Computed values

r²SCAN+rVV10 gives rock-salt GdSb(100)/orthorhombic BaZnF₄(010) (remark: this method failed a lab check: work of separation) an ideal work of separation of 0.73 J/m².
r²SCAN+rVV10 gives monoclinic V₂O₅(001)/cubic InSb(110) an ideal work of separation of 0.73 J/m², a shortest nearest-neighbour distance across the interface of 2.07 angstrom and an interfacial dipole of 2.59 eV.
r²SCAN+rVV10 predicts that I-42d CuAlS2(103) on P63/mmc Na3Sb(10-10) has an ideal work of separation of 0.85 J/m², a shortest nearest-neighbour distance across the interface of 2.66 angstrom and an interfacial dipole of 2.37 eV.
r²SCAN+rVV10 gives tetragonal NbAs(103)/orthorhombic Ni₃B(011) an ideal work of separation of 3.11 J/m², a shortest nearest-neighbour distance across the interface of 2.22 angstrom and a contact potential of 0.01 eV.